We ran r2SCAN+rVV10 on t-ZrO2:Er (P42/nmc) with 6.25% Er on the cation sublattice and 1.56% charge-compensating V_O on the O sublattice (epitaxially strained to the (001) plane of the polar phase at +2% biaxial strain, in its own lowest-energy orientation, single Zr30Er2O63 SQS) (remark: the tetragonal cell is distorted, and is tetragonal only on average) and found that its Z*(Er), mean is 3.96 e, its Z*(Zr), mean is 5.30 e and its Z*(O), mean is -2.65 e. We ran r2SCAN+rVV10 on tetragonal (P42/nmc) HfO2 with Er on 6.25% of the cation sites and compensating vacancies on 1.56% of the O sites (stress-free, one quasi-random Hf30Er2O63 cell) and found that its Z*(Er), mean is 3.96 e, its Z*(Hf), mean is 5.25 e and its Z*(O), mean is -2.63 e. We ran r2SCAN+rVV10 on Hf0.5Zr0.5O2:Er (Pca2₁, 6.25% cation-site substitution, 1.56% of O sites vacant for charge balance) ((001) film, biaxial strain ε = 0%, one quasi-random cation arrangement in a Hf15Zr15Er2O63 cell) and found that its Z*(Er), mean is 3.92 e, its Z*(Hf), mean is 5.22 e, its Z*(Zr), mean is 5.29 e and its Z*(O), mean is -2.63 e. When t-HfO2:Er (P42/nmc) with 6.25% Er on the cation sublattice and 1.56% charge-compensating V_O on the O sublattice (epitaxially strained to the (111) plane of the polar phase at -2% biaxial strain, in its own lowest-energy orientation, single Hf30Er2O63 SQS) is calculated with r2SCAN+rVV10 (remark: the tetragonal cell is distorted, and is tetragonal only on average), the Z*(Er), mean is 3.96 e, the Z*(Hf), mean is 5.17 e and the Z*(O), mean is -2.59 e.